When the gas-phase abstraction Ir(MeCp)(chd) + CH3 → Ir(cyclo[C(CH2)CHCHCHCH])(chd) + CH4 (chd: 1,3-cyclohexadiene) is calculated with PW6B95-D3(BJ)//ωB97X-D3(BJ) (remark: the same calculation in ωB97M-V missed its lab check on transition metals' reaction enthalpies), the ΔH_r(T = 298 K) is -60.9 kJ/mol.
We ran ωB97M-V//ωB97X-D3(BJ) on the gas-phase oxidative addition Ru(tmm)(CO)2 + SiH2Cl2 → RuH(SiHCl2)(tmm)(CO)2 (tmm: trimethylenemethane) (remark: this method missed its lab check on transition metals' reaction enthalpies; a species has a lower, rearranged form; the bond is only partly broken in the product) and found that its ΔH_r(T = 298 K) is -131.9 kJ/mol, its molar Gibbs energy change on reaction at 100 °C and a pressure of 1 bar is -64.3 kJ/mol, its molar Gibbs energy change on reaction at 200 °C and a pressure of 1 bar is -45.4 kJ/mol, its molar Gibbs energy change on reaction at 300 °C and a pressure of 1 bar is -26.5 kJ/mol and its molar Gibbs energy change on reaction at 400 °C and a pressure of 1 bar is -7.8 kJ/mol.
When the gas-phase reaction MoO₂Cl₂ + HI → MoO₂ClI + HCl is calculated with CCSD(T)//ωB97X-D3(BJ) (remark: the same calculation in ωB97M-V missed its lab check on transition metals' reaction enthalpies), the ΔH_r(T = 298 K) is -6.7 kJ/mol.
We ran CCSD(T)//PBE0-D3(BJ) on the gas-phase reaction RhCl(cod) + NH3 → Rh(NH2)(cod) + HCl (cod: 1,5-cyclooctadiene) (remark: not checked against measurements) and found that its 298 K reaction enthalpy is 124.5 kJ/mol.
We ran r2SCAN-D4//PBE0-D3(BJ) on the gas-phase reaction AlCpI2 → AlCp + I2 (remark: not checked against measurements) and found that its ΔH_r(T = 298 K) is 317.8 kJ/mol.
When the gas-phase reaction Al(CH3CH(CH2)CH3)F2 → Al(CH3CHCH2)F2 + CH3 is calculated with optB88-vdW//PBE0-D3(BJ) (remark: not checked against measurements), the ΔH_r(T = 298 K) is 314.9 kJ/mol.
We ran ωB97M-V//PBE0-D3(BJ) on the gas-phase reaction ZnCl(NiPr2) → ZnHCl + iPrN=CMe2 (remark: not checked against measurements) and found that its 298 K reaction enthalpy is 78.4 kJ/mol, its Gibbs free energy of reaction at 298 K and 1 bar is 30 kJ/mol, its Gibbs free energy of reaction at 500 K and 1 bar is -4 kJ/mol and its Gibbs free energy of reaction at 700 K and 1 bar is -39 kJ/mol.
When the vapor-phase conversion of SiH₂Cl₂ and SiH₃ into SiH₂Cl and SiH₃Cl by an abstraction mechanism is calculated with PW6B95-D3(BJ)//ωB97X-D3(BJ), the ΔH_r(T = 298 K) is 4.4 kJ/mol.
When the gas-phase reaction BiEt3 → BiHEt2 + C2H4 is calculated with PBE0-D3(BJ) (remark: not checked against measurements), the 298 K reaction enthalpy is 117.2 kJ/mol and the ΔS(298 K, 1 bar) for the reaction is 162 J/(mol K).
We ran optB88-vdW//PBE0-D3(BJ) on the gas-phase reaction MoO2Cl2 → MoOCl2 + O (remark: not checked against measurements) and found that its ΔH_r(T = 298 K) is 663.1 kJ/mol.
When the gas-phase oxidative addition Rh(EtCp) + H2 → RhH2(EtCp) is calculated with PBE0-D3(BJ)//ωB97X-D3(BJ) (remark: the same calculation in ωB97M-V missed its lab check on transition metals' reaction enthalpies), the ΔH_r(T = 298 K) is -123.9 kJ/mol.
When the gas-phase reaction N2 → 2 N is calculated with rev-vdW-DF2//PBE0-D3(BJ) (remark: not checked against measurements), the ΔH_r(T = 298 K) is 983.6 kJ/mol.
When the gas-phase reaction InCl2(NiPr2) → InHCl2 + iPrN=CMe2 is calculated with r2SCAN-D4//PBE0-D3(BJ) (remark: not checked against measurements), the 298 K reaction enthalpy is 72.8 kJ/mol.
We ran ωB97M(2)//PBE0-D3(BJ) on the gas-phase reaction SiH3(OEt) → SiH2 + EtOH (remark: not checked against measurements) and found that its 298 K reaction enthalpy is 315.6 kJ/mol.
When the gas-phase reaction Sn(tBu)(NMe2)3 + HF → SnF(NMe2)3 + isobutane is calculated with ωB97M(2)//PBE0-D3(BJ) (remark: not checked against measurements), the 298 K reaction enthalpy is -92.2 kJ/mol.
When the gas-phase reaction Ni(dmap)2 + H2O → Ni(OH)(dmap) + Hdmap (dmap: 1-dimethylamino-2-propoxo) is calculated with ωB97M(2)//PBE0-D3(BJ) (remark: not checked against measurements; far from the other functionals; a ground state's spin is unsure), the 298 K reaction enthalpy is 144.3 kJ/mol.
We ran optB88-vdW//PBE0-D3(BJ) on the gas-phase reaction CH3CHCCCH2 → CH2CHCCCH2 + H and found that its ΔH_r(T = 298 K) is 320.7 kJ/mol.
We ran CCSD(T)//PBE0-D3(BJ) on the gas-phase reaction ZrI4 + HF → ZrFI3 + HI (remark: not checked against measurements) and found that its 298 K reaction enthalpy is -18.3 kJ/mol.
When the gas-phase reaction Al(EtCp)I2 → Al(cyclo[C(CH2)CHCHCHCH])I2 + CH3 is calculated with r2SCAN+rVV10//PBE0-D3(BJ) (remark: not checked against measurements), the ΔH_r(T = 298 K) is 294.6 kJ/mol.
When the gas-phase reaction cyclo[CH2CH2CH2CH2CHCH] → cyclo[CH2CH2CHCH2CHCH] + H is calculated with r2SCAN-D4//PBE0-D3(BJ) (remark: not checked against measurements), the ΔH_r(T = 298 K) is 386.8 kJ/mol.
When the gas-phase reaction SiF2 → SiF + F is calculated with RPBE//PBE0-D3(BJ), the ΔH_r(T = 298 K) is 615.6 kJ/mol.
When the gas-phase insertion reaction of SiH₂ with Si₂H₆ giving Si₃H₈ is calculated with PBE0-D3(BJ)//ωB97X-D3(BJ), the ΔH_r(T = 298 K) is -253.0 kJ/mol.
We ran PBE0-D3(BJ)//ωB97X-D3(BJ) on the gas-phase reaction SiH₃CH₃ + HCl → SiH₃Cl + CH₄ and found that its ΔH_r(T = 298 K) is -90.0 kJ/mol.
When the gas-phase reaction BiPh3 + H2O → BiPh2(OH) + C6H6 is calculated with ωB97M(2)//PBE0-D3(BJ) (remark: not checked against measurements), the 298 K reaction enthalpy is -19.7 kJ/mol.